DFT results

Calculations on a SbN₉(21̄1̄3) slab [R3̄, No. 148] with r2SCAN+rVV10 yield a surface energy per unit area of 0.23 J/m2.
Calculations on Mn₅Li₂F₁₂ [P2₁/c, No. 14] with r2SCAN+U yield a V/N of 12.5 Å^3/atom.
Calculations on Ga₇Cu₈SbO₁₆ [C2/m, No. 12] with PBEsol yield a net spin moment of 0.00 Bohr magnetons per atom.
With r2SCAN+rVV10, we obtain for a Ti₂K₂O₅(110) slab [C2/m, No. 12] a surface energy per unit area of 0.70 J/m2.
Calculations on GaCu₁₅Ba₁₆O₂₄ [Cm, No. 8] with r2SCAN yield a bulk modulus of 49 GPa.
Calculations on Ba2DyCu2CoO7 [Ima2] with r2SCAN yield a V/N of 13.9 Å^3/atom.
With r2SCAN, we obtain for SnGa₄Sb₂Te [I4̄2m, No. 121] a mass density of 5.43 g/cm^3, an energy relative to competing phases of 18 meV/atom and a cohesion energy of 2.96 eV per atom.
Calculations on a cubic Mg₂Si(111) slab (atoms: as cut) with HSE06, as a correction to r2SCAN+rVV10 yield a HSE06 depth of the valence band maximum below the vacuum level of 3.02 eV and an EA (HSE06) of 2.46 eV.
Calculations on SnC₆P₂H₁₈Cl₄ [P2₁/c, No. 14] with DD-r2SCANH with spin-orbit coupling yield an E_g^dir − E_g (DD-r2SCANH) of 0.00 eV.
With r2SCAN, we obtain for CaBa₂SeO₆ [Fm3̄m, No. 225] a mass density of 5.89 g/cm^3, an energy relative to competing phases of -58 meV/atom and a cohesion energy of 4.95 eV per atom.
Calculations on Ga₁₀Ge₂O₁₉ [Pm, No. 6] with DD-r2SCANH with spin-orbit coupling yield an E_g^dir − E_g (DD-r2SCANH) of 0.00 eV.
Calculations on a ZrHf₃C₂(0001) slab [R3̄m, No. 166] with RPBE yield a DFT (RPBE) adsorption energy for H* of -1.28 eV.
With r2SCAN, we obtain for IrFe₇ [P6̄m2, No. 187] an enthalpy of formation of 0.09 eV per atom.
Calculations on Be₃Co₄V [Im3̄m, No. 229] with r2SCAN yield a V/N of 9.3 Å^3/atom.
With RPBE, we obtain for a Ga₇Sr₂Li(011) slab [C222, No. 21] (remark: relaxed again to a volume 8% larger than its try's) a DFT (RPBE) adsorption energy for H* of -0.29 eV.
Calculations on Al₂Ge₂O₇ [C2/c, No. 15] with r2SCAN yield an enthalpy of formation of -2.47 eV per atom.
With r2SCAN+rVV10, we obtain for the (11-20) surface of Zn4TeSe3 [R3m] an ionisation energy of 5.61 eV.
Calculations on In₅LiS₈ [P4̄2m, No. 111] with the study of doping limits (r2SCAN+rVV10, against HSE06's band edges) yield a p-type doping limit relative to the valence band maximum of 1.62 eV and an E_C − E_F at the n-type doping limit of -0.039 eV.
With r2SCAN, we obtain for ZnIr₄B₃ [Pmmm, No. 47] a net spin moment of 0.00 Bohr magnetons per atom.
With the study of a defect (r2SCAN+rVV10, against HSE06's band edges), we obtain for Mg on the Al site in Al₄Sb₃As [P4̄3m, No. 215] a mid-gap defect formation energy in the most favourable chemical-potential limit of 0.42 eV.
Calculations on RhRu₃ [Pmmn, No. 59] with r2SCAN yield a V/N of 13.5 Å^3/atom.
Calculations on Sr₆Si₂O [P2₁/c, No. 14] with r2SCAN yield a largest atomic magnetic moment of 0.03 μ_B and a volume magnetization μ_0M of 0.00 T.
With r2SCAN, we obtain for Ca2Pd2Bi [Immm] a calculated VBM–CBM gap of 0.00 eV.
With r2SCAN, we obtain for the (001) surface of BaMn2O3 [Immm] a surface energy per unit area of 0.96 J/m2.
With r2SCAN, we obtain for a SnRhMg₃(041) slab [Cmcm, No. 63] a surface energy per unit area of 0.99 J/m2.
With r2SCAN, we obtain for a ZnCd₂Hg₂Se₅(100) slab [I4̄m2, No. 119] a surface energy per unit area of 0.29 J/m2.
Calculations on Ge2TeS [R3m] with r2SCAN+rVV10 yield an enthalpy of formation of -0.09 eV per atom.
With r2SCAN, we obtain for Pd₃K₂P₂ [P2₁/c, No. 14] an enthalpy of formation of -0.53 eV per atom.
With r2SCAN, we obtain for a SnNi₆Y₁₂(111) slab [Im3̄, No. 204] (remark: on (111), C next to Y, H to Ni and Y) a CH₄ dissociation barrier relative to the adsorbed molecule at the r2SCAN level of 0.83 eV, an energy barrier for dissociating gaseous CH₄ on the surface (r²SCAN) of 0.643 eV, an E_ads(dissociated CH₄, adjacent fragments, r2SCAN) of -1.12 eV and a transition-state energy E_TS for dissociative adsorption of CH₄ (r²SCAN) of 0.64 eV.
With r2SCAN, we obtain for InNi₂Y₂ [Cmmm, No. 65] a mass density of 6.70 g/cm^3, an energy relative to competing phases of -37 meV/atom, a cohesion energy of 4.53 eV per atom and a total density of states (TDOS) at E_F of 0.52 per eV per atom.
With r2SCAN, we obtain for an O interstitial in VTi₅C₅ [C2/m, No. 12] an E_bind (single O interstitial) of 5.97 eV, a partial atomic volume of a single added O atom of -0.1 Å³ and a difference in total cell magnetic moment (with minus without one interstitial O atom) of 0.00 μ_B.
With learned potential, on a structure that it relaxed and DFT didn't, we obtain for a FeMo₄Ta₅(001) slab [P4/mmm, No. 123] (slab: large) an E_ads(H) from an ML potential on its own relaxed geometry without DFT relaxation of -0.71 eV, an OH adsorption energy from a machine learning potential (structure relaxed with that potential, not DFT) of -1.536 eV and a machine-learning force field (MLFF) ΔE_ads(H) − ΔE_ads(OH) after MLFF relaxation with no DFT refinement of 0.82 eV.